compound, case, method, remark, areal density of N(film)–Nb(electrode) contacts [per nm²], minimum distance between N in the film and Nb in the electrode [angstrom], average length of interfacial contacts between N atoms of the film and Nb atoms of the electrode [angstrom], areal density of Al(film)–Nb(electrode) contacts [per nm²], minimum distance between Al in the film and Nb in the electrode [angstrom], average length of interfacial contacts between Al atoms of the film and Nb atoms of the electrode [angstrom]
"NbN/Al0.86Sc0.14N/NbN stack in short circuit ((0001)-oriented wurtzite film, Nb-terminated (111) electrodes)", "t = 8 cation layers, cation-ordered alloy (minority species in zigzag chains), NbN (B1) strained to lattice-match the film, abrupt monodomain model, P directed away from this interface", r2SCAN+rVV10, not checked against measurements, 18.1, 2.10, 2.35, 19.7, 2.70, 3.04